Computed values

## CaZnCu4 in Cmmm
PET-MAD-S 1.6 (machine-learned potential) results
formation energy from the elements: -0.18 eV atom⁻¹

## PtPdSe4 in P21/c, (010) surface, 11.8 Å film
DFT (PBEsol) results
E_vac − E_CBM: 4.45 eV